At the PBEsol level, In substituting for Nb (In_Nb) in palmierite-type Ba3Nb2O8 (1 in 4) shows a ΔE_sub of 9.67 eV.
According to rVV10, a two-dimensional crystal of Pb2GeBr6 (P-31m, no. 162) (2 layers) has a conduction band minimum below the vacuum level of 4.52 eV.
At the GAM level, a neutral Se vacancy (V_Se) in Ni3InSnSe2 (R-3m, no. 166) (28-atom cell) shows a density of states N(E) averaged over approximately EF ± 0.4 eV of 0.604 states/eV per atom.
At the HSE06+D3 level, HfP2O6ClF (P3m1, no. 156) shows a CBM effective mass of 1.02 m₀.
According to PBEsol, the NaIrS2 (10-10) surface (P-3m1, no. 164) (12.6 Å film) has an ionization potential of 4.52 eV.
According to PET-MAD-S 1.6+D3(BJ) (machine-learned potential), the (110) surface of Fr2NaAsBr6 (Fm-3m) (11.7 Å film) has an E_surf of 0.30 J m-2.
At the r2SCAN+D3(BJ) level, a neutral Sc vacancy (V_Sc) (site 2 of 2) in Y2Sc2GaN5 (R3m, no. 160) (30-atom cell) (remark: doubtful: the moment doesn't fit the electron count, so bands are partly filled on this k-mesh) shows a total magnetic moment per cell of 2.333 Bohr magnetons and a maximum local spin moment of 0.354 Bohr magnetons.
At the PET-OMat-S (machine-learned potential) level, a neutral N vacancy (V_N) in KH2N (P2_12_12, no. 18) (32-atom cell, from the pure elements) (remark: doubtful: it relaxed to a cell whose proportions differ from the given one's by over 8%) shows an E_form of 1.81 eV.
According to TM, Ta substituting for Nb (Ta_Nb) in NbVInC (P-3m1, no. 164) (1 in 8) has a density of states N(E) averaged over approximately EF ± 0.4 eV of 0.573 states/eV per atom.
At the LDA level, the AuCoS2 (010) surface (P2/c, no. 13) (6.6 Å film) (remark: doubtful: it includes the strain energy of another functional's geometry) shows an E_surf of 0.96 J m-2.
According to r2SCAN+rVV10, Y3Te2S2 (C2/m, no. 12) has a formation energy from the elements of -2.07 eV/atom.
According to revTPSS, Ca2ZrSnN4 (P2/m, no. 10) (remark: doubtful: it includes the strain energy of another functional's geometry) has a formation energy from the elements of -1.05 eV/atom.
At the HSE06 level, the YNbSi (100) surface (P4/nmm, no. 129) (7.9 Å film) (remark: doubtful: it includes the strain energy of another functional's geometry) shows an E_surf of 1.87 J m-2.
At the HSE12 level, Ca substituting for In in rock-salt InP (Fm-3m) (1 in 16) shows a density of states N(E) averaged over approximately EF ± 0.4 eV of 0.385 states/eV per atom.
According to BEEF-vdW, Ta3Mo4Cr (P4/mmm, no. 123) has a density of states N(E) averaged over approximately EF ± 0.4 eV of 0.616 states/eV per atom.
At the MACE-MPA-0 (machine-learned potential) level, Y4CN (Imma, no. 74) shows a formation energy from the elements of -0.74 eV/atom.
At the PET-OMat-S (machine-learned potential) level, Mg2Ag3PdZn2 (Fmmm, no. 69) shows a Debye temperature ΘD from the average sound velocity of 213.2 K.
According to LDA, the ScPd4As2 (001) surface (P4_2/mnm, no. 136) (10.0 Å film) (remark: doubtful: it includes the strain energy of another functional's geometry) has an E_surf of 1.48 J m-2.
According to optB88-vdW, the TiIrZn2 (110) surface (F-43m, no. 216) (12.9 Å film) (remark: doubtful: the cells may differ in a second way, such as a distortion that only some of them made, so their differences needn't come from the stated change) has an E_vac − EF of 4.56 eV.
At the PBEsol level, the LaIrAl2 (001) surface (Cmcm, no. 63) (3.7 Å film) shows a density of states N(E) averaged over approximately EF ± 0.2 eV of 1.083 states/eV per atom.
At the HSE06 level, the TiNiSi (10-10) surface (P-62m, no. 189) (5.2 Å film) (remark: doubtful: it includes the strain energy of another functional's geometry) shows an E_surf of 2.85 J m-2.
According to PBEsol, the (11-20) surface of CaScB4 (P6/mmm) (7.9 Å film) has an E_vac − EF of 3.38 eV.
According to BLYP, a (010) slab of calcium thiosilicate (Ca2SiS4) (Fddd, no. 70) (11.9 Å film) (remark: doubtful: it includes the strain energy of another functional's geometry) has an E_surf of 0.53 J m-2.
According to LDA, a neutral Cs vacancy (V_Cs) in CsRbC2 (Pnma, no. 62) (32-atom cell) has a total magnetic moment per cell of 1 Bohr magnetons and a maximum local spin moment of 0.081 Bohr magnetons.